First-principles data

According to GGA-PBEsol, Li2PtZn (F-43m) has a heat of formation of -0.5 eV atom⁻¹.
At the r²SCAN level, Bi2NiZr6 (#189) shows a heat of formation of -0.4 eV atom⁻¹.
According to r2SCAN+rVV10, BaAs2 (#14) has a heat of formation of -1.0 eV atom⁻¹.
According to r²SCAN, CuHfGeAs (#129) has a heat of formation of -0.6 eV atom⁻¹.
At the r²SCAN level, CdPdCa (#62) shows a heat of formation of -0.6 eV atom⁻¹.
According to r²SCAN, PdBa2Li7 (#160) has a heat of formation of -0.1 eV atom⁻¹.
At the r²SCAN level, HoB2C2 (#127) shows a heat of formation of -0.5 eV atom⁻¹.
According to r2SCAN+rVV10, HfInS4Cl (#59) has a heat of formation of -1.2 eV atom⁻¹.
According to r²SCAN, RuMoSi (#62) has a heat of formation of -0.4 eV atom⁻¹.
According to GGA-PBEsol, V2Pd (P4/nmm) has a heat of formation of -0.2 eV atom⁻¹.
According to r²SCAN, Sn4InMgLi4 (#123) has a heat of formation of -0.3 eV atom⁻¹.
According to r2SCAN+rVV10, sodium trichlorostannate (#33) has a heat of formation of -1.6 eV atom⁻¹.